DFT results

Crystal & Space group & Case & Method & Remark & Result \\
\hline
MoP & P$\bar{6}$m2 & freestanding 1.11 nm thick membrane with (0001) surface orientation, made, 7 atomic layers, both faces Mo-terminated, with 5.5 H atoms/nm² adsorbed in an ordered layer on the top face, 300 K, current along [11-20] & PBEsol + non-self-consistent spin-orbit coupling on rescaled r²SCAN geometries & not checked against measurements & ballistic conductance per unit width at E − E$_F$ = -0.2 eV 9.40 G₀/nm; ballistic conductance per unit width at E − E$_F$ = -0.1 eV 9.70 G₀/nm; ballistic conductance per unit width at E − E$_F$ = +0.1 eV 8.13 G₀/nm; ballistic conductance per unit width at E − E$_F$ = +0.2 eV 7.03 G₀/nm \\
Ta & Im-3m & free-standing 2.98 nm thick (100) film, 18 atomic layers, 300 K, current along [001] & r²SCAN & not checked against measurements & ballistic-limit G/W 52.0 G₀/nm; G$_{ballistic}$/A 1.35 ×10¹⁵ S/m²; bulk-normalized ballistic conductance per area 0.769; conductivity relative to bulk at the same constant relaxation time 0.666 \\
TaP & I4$_1$md & freestanding 0.66 nm thick membrane with (100) surface orientation, made, 4 atomic layers, 300 K, current along [010] & r²SCAN & not checked against measurements & ballistic conductance per unit width at E − E$_F$ = -0.2 eV 3.40 G₀/nm; ballistic conductance per unit width at E − E$_F$ = -0.1 eV 2.66 G₀/nm; ballistic conductance per unit width at E − E$_F$ = +0.1 eV 2.39 G₀/nm; ballistic conductance per unit width at E − E$_F$ = +0.2 eV 3.18 G₀/nm \\
W & Im$\bar{3}$m & freestanding 2.24 nm thick membrane with (110) surface orientation, made, 10 atomic layers, 300 K, current along [1-1-1] & RPBE on rescaled r²SCAN geometries & not checked against measurements & ballistic-limit G/W 28.4 G₀/nm; G$_{ballistic}$/A 0.973 ×10¹⁵ S/m²; bulk-normalized ballistic conductance per area 1.13; conductivity relative to bulk at the same constant relaxation time 0.948 \\
TiSi$_2$ & Fddd & freestanding 0.85 nm thick membrane with (001) surface orientation, made, with a the shortest axis and c the longest, 4 atomic layers, 300 K, current along [100] & r²SCAN & not checked against measurements & ballistic conductance per unit width at E − E$_F$ = -0.2 eV 5.76 G₀/nm; ballistic conductance per unit width at E − E$_F$ = -0.1 eV 6.18 G₀/nm; ballistic conductance per unit width at E − E$_F$ = +0.1 eV 8.65 G₀/nm; ballistic conductance per unit width at E − E$_F$ = +0.2 eV 9.30 G₀/nm \\
Co & P63/mmc & free-standing 0.49 nm thick (11-20) film, 4 atomic layers, 300 K, current along [0001] & RPBE on rescaled PBEsol geometries & not checked against measurements & ballistic conductance per unit width at E − E$_F$ = -0.2 eV 7.71 G₀/nm; ballistic conductance per unit width at E − E$_F$ = -0.1 eV 6.86 G₀/nm; ballistic conductance per unit width at E − E$_F$ = +0.1 eV 7.18 G₀/nm; ballistic conductance per unit width at E − E$_F$ = +0.2 eV 7.54 G₀/nm \\
TiSi & Pnma & freestanding 0.54 nm thick membrane with (010) surface orientation, made, 3 atomic layers, 300 K, current along [100] & r²SCAN & not checked against measurements & ballistic-limit G/W 1.40 G₀/nm; G$_{ballistic}$/A 0.199 ×10¹⁵ S/m²; bulk-normalized ballistic conductance per area 0.832; conductivity relative to bulk at the same constant relaxation time 0.547 \\
Ru & P6$_3$/mmc & freestanding 0.7 nm thick membrane with (10$\bar{1}$0) surface orientation, made, 6 atomic layers, both faces Ru-terminated and cut 0.78 Å above the next layer, with 8.7 N atoms/nm² adsorbed in an ordered layer on the top face, 300 K, current along [1-210] & r²SCAN & not checked against measurements; magnetic here, unlike the bulk, perhaps spuriously; functionals differ widely on its moments & ballistic conductance per unit width at E − E$_F$ = -0.2 eV 10.5 G₀/nm; ballistic conductance per unit width at E − E$_F$ = -0.1 eV 11.0 G₀/nm; ballistic conductance per unit width at E − E$_F$ = +0.1 eV 11.4 G₀/nm; ballistic conductance per unit width at E − E$_F$ = +0.2 eV 11.6 G₀/nm \\
Nb & Im$\bar{3}$m & freestanding 0.47 nm thick membrane with (110) surface orientation, made, 2 atomic layers, 300 K, current along [1-1-1] & r²SCAN & not checked against measurements & ballistic conductance per unit width at E − E$_F$ = -0.2 eV 9.36 G₀/nm; ballistic conductance per unit width at E − E$_F$ = -0.1 eV 9.87 G₀/nm; ballistic conductance per unit width at E − E$_F$ = +0.1 eV 9.71 G₀/nm; ballistic conductance per unit width at E − E$_F$ = +0.2 eV 9.62 G₀/nm \\
Cu & Fm$\bar{3}$m & freestanding 3.1 nm thick membrane with (111) surface orientation, made, 15 atomic layers, with 9 N atoms/nm² adsorbed in an ordered layer on the top face, 300 K, current along [10-1] & RPBE on rescaled r²SCAN geometries & not checked against measurements & ballistic conductance per unit width at E − E$_F$ = -0.2 eV 31.1 G₀/nm; ballistic conductance per unit width at E − E$_F$ = -0.1 eV 31.8 G₀/nm; ballistic conductance per unit width at E − E$_F$ = +0.1 eV 32.2 G₀/nm; ballistic conductance per unit width at E − E$_F$ = +0.2 eV 31.0 G₀/nm \\
TiN & Fm-3m & free-standing 1.83 nm thick (111) film, 15 atomic layers, both faces Ti-terminated, 300 K, current along [10-1] & RPBE on rescaled r²SCAN geometries & not checked against measurements & ballistic-limit G/W 14.6 G₀/nm; G$_{ballistic}$/A 0.611 ×10¹⁵ S/m²; bulk-normalized ballistic conductance per area 0.497; conductivity relative to bulk at the same constant relaxation time 0.264; percentage of ballistic conductance carried by majority-spin electrons 44 % \\
TaN & P$\bar{6}$m2 & freestanding 2.16 nm thick membrane with (0001) surface orientation, made, 15 atomic layers, both faces Ta-terminated, 300 K, current along [1-100] & PBEsol on rescaled r²SCAN geometries & not checked against measurements; functionals differ widely on its moments & ballistic conductance per unit width at E − E$_F$ = -0.2 eV 11.1 G₀/nm; ballistic conductance per unit width at E − E$_F$ = -0.1 eV 10.5 G₀/nm; ballistic conductance per unit width at E − E$_F$ = +0.1 eV 7.59 G₀/nm; ballistic conductance per unit width at E − E$_F$ = +0.2 eV 6.33 G₀/nm \\
PtAl & P213 & free-standing 2.19 nm thick (100) film, 18 atomic layers, both faces Al/Pt-terminated and cut 0.92 Å above the next Al/Pt layer, 300 K, current along the more conductive in-plane <100> axis & RPBE on rescaled r²SCAN geometries & not checked against measurements & ballistic conductance per unit width at E − E$_F$ = -0.2 eV 7.93 G₀/nm; ballistic conductance per unit width at E − E$_F$ = -0.1 eV 7.10 G₀/nm; ballistic conductance per unit width at E − E$_F$ = +0.1 eV 5.39 G₀/nm; ballistic conductance per unit width at E − E$_F$ = +0.2 eV 6.26 G₀/nm \\
Ir & Fm$\bar{3}$m & freestanding 1.78 nm thick membrane with (111) surface orientation, made, 8 atomic layers, with 7.8 H atoms/nm² adsorbed in an ordered layer on the top face, 300 K, current along [1-21] & PBEsol on rescaled r²SCAN geometries & not checked against measurements & ballistic conductance per unit width at E − E$_F$ = -0.2 eV 35.2 G₀/nm; ballistic conductance per unit width at E − E$_F$ = -0.1 eV 34.6 G₀/nm; ballistic conductance per unit width at E − E$_F$ = +0.1 eV 32.8 G₀/nm; ballistic conductance per unit width at E − E$_F$ = +0.2 eV 34.6 G₀/nm \\
NiSi & Pnma & freestanding 3.07 nm thick membrane with (100) surface orientation, made, 48 atomic layers, both faces Si-terminated and cut 0.87 Å above the next Ni layer, 300 K, current along [010] & RPBE on rescaled r²SCAN geometries & not checked against measurements & ballistic conductance per unit width at E − E$_F$ = -0.2 eV 20.0 G₀/nm; ballistic conductance per unit width at E − E$_F$ = -0.1 eV 19.8 G₀/nm; ballistic conductance per unit width at E − E$_F$ = +0.1 eV 19.8 G₀/nm; ballistic conductance per unit width at E − E$_F$ = +0.2 eV 18.6 G₀/nm \\
Mo & Im$\bar{3}$m & freestanding 0.63 nm thick membrane with (100) surface orientation, made, 4 atomic layers, 300 K, current along [011] & RPBE on rescaled r²SCAN geometries & not checked against measurements; functionals differ widely on its moments & ballistic conductance per unit width at E − E$_F$ = -0.2 eV 10.6 G₀/nm; ballistic conductance per unit width at E − E$_F$ = -0.1 eV 11.3 G₀/nm; ballistic conductance per unit width at E − E$_F$ = +0.1 eV 7.48 G₀/nm; ballistic conductance per unit width at E − E$_F$ = +0.2 eV 7.08 G₀/nm \\